TiTaNi2Al4 (Pmm2, no. 25) / PET-OMat-S (machine-learned potential) / frequency of the lowest Γ-point optical mode (negative values denote imaginary frequencies): 90.39 1/cm
CaGeTe2 (R-3m, no. 166), at 1 GPa / r²SCAN / frequency of the lowest Γ-point optical mode (negative values denote imaginary frequencies): 53.17 1/cm / ⟨ε_∞⟩: 12.09 / zero-frequency electronic refractive index (directional average): 3.476